First-principles data

amorphous SiO2 with 4.1 OH/nm², reaction O-H* + MoO2Cl2 → O-MoO2Cl* + HCl at a full inhibitor layer of 1,3-diisopropylimidazol-2-ylidene (bound by IiPr + H* → C9H17N2*; 0.7 per nm²), 1.45 nm² supercell, gas pressure 10 Pa / transition-state theory on ωB97M-V//r2SCAN+rVV10 (remark: not checked against measurements; from a constrained structure, not a true saddle; one patch of a glass that a learned potential made; the slab has a lower form; with estimated vibrations) / kB T² d ln k/dT for the reaction from the adsorbed state at 400 °C: 1.07 eV / log10 k_fwd (k_fwd in s⁻¹, adsorbed reactant) at 400 °C: 5.2 / log10 of the probability of reaction per gas-surface collision at 400 °C: -0.4